Computed values

Compound  Case  Theory  Remark  ΔEv (Ev minus that of the wurtzite film, anion-referenced) [eV]  Lowest unoccupied level with respect to that of the wurtzite film, using the anions for alignment [eV]
In-substituted AlN in the layered hexagonal phase, kept flat, with In at 8.33% cation-site occupancy  epitaxial constraint: wurtzite-phase (0001), biaxial strain -1%, single quasirandom configuration, Al44In4N48  HSE06 on r2SCAN+rVV10 geometries  not checked against measurements  1.32  0.68
Y-substituted GaN in the layered hexagonal phase, kept flat, with Y at 8.33% cation-site occupancy  epitaxial constraint: wurtzite-phase (0001), biaxial strain -1%, single quasirandom configuration, Ga44Y4N48  HSE06 on r2SCAN+rVV10 geometries  not checked against measurements  0.14  0.01
layered hexagonal polymorph of AlN with its layers kept planar  wz (0001) in-plane lattice, ε∥ = -2%  HSE06 on r2SCAN+rVV10 geometries  not checked against measurements  1.71  0.81
B-substituted GaN in the layered hexagonal phase, kept flat, with B at 8.33% cation-site occupancy  epitaxial constraint: wurtzite-phase (0001), biaxial strain +2%, single quasirandom configuration, Ga44B4N48  HSE06 on r2SCAN+rVV10 geometries  not checked against measurements  -0.01  0.04
Lu-substituted AlN in the layered hexagonal phase, kept flat, with Lu at 33.3% cation-site occupancy  epitaxial constraint: wurtzite-phase (0001), biaxial strain +1%, single quasirandom configuration, Al32Lu16N48  HSE06 on r2SCAN+rVV10 geometries  not checked against measurements  1.27  -0.43
Sc-substituted AlN in the layered hexagonal phase, kept flat, with Sc at 50% cation-site occupancy  epitaxial constraint: wurtzite-phase (0001), biaxial strain +2%, single quasirandom configuration, Al24Sc24N48  HSE06 on r2SCAN+rVV10 geometries  not checked against measurements  0.39  -0.19
La-substituted GaN in the layered hexagonal phase, kept flat, with La at 16.7% cation-site occupancy  epitaxial constraint: wurtzite-phase (0001), biaxial strain +2%, single quasirandom configuration, Ga40La8N48  HSE06 on r2SCAN+rVV10 geometries  not checked against measurements  0.20  0.01
B-substituted AlN in the layered hexagonal phase, kept flat, with B at 8.33% cation-site occupancy  epitaxial constraint: wurtzite-phase (0001), biaxial strain 0%, single quasirandom configuration, Al44B4N48  HSE06 on r2SCAN+rVV10 geometries  not checked against measurements  1.05  0.26
La-substituted GaN in the layered hexagonal phase, kept flat, with La at 8.33% cation-site occupancy  epitaxial constraint: wurtzite-phase (0001), biaxial strain -3%, single quasirandom configuration, Ga44La4N48  HSE06 on r2SCAN+rVV10 geometries  not checked against measurements  0.12  -0.61
Sc-substituted GaN in the layered hexagonal phase, kept flat, with Sc at 33.3% cation-site occupancy  epitaxial constraint: wurtzite-phase (0001), biaxial strain 0%, single quasirandom configuration, Ga32Sc16N48  HSE06 on r2SCAN+rVV10 geometries  not checked against measurements  0.82  0.33
La-substituted AlN in the layered hexagonal phase, kept flat, with La at 16.7% cation-site occupancy  epitaxial constraint: wurtzite-phase (0001), biaxial strain +2%, single quasirandom configuration, Al40La8N48  HSE06 on r2SCAN+rVV10 geometries  not checked against measurements  0.47  0.10
Ga-substituted Al0.67Sc0.33N in the layered hexagonal phase, kept flat, with Ga at 8.33% cation-site occupancy  epitaxial constraint: wurtzite-phase (0001), biaxial strain +1%, single quasirandom configuration, Al28Sc16Ga4N48  HSE06 on r2SCAN+rVV10 geometries  not checked against measurements  1.23  -0.45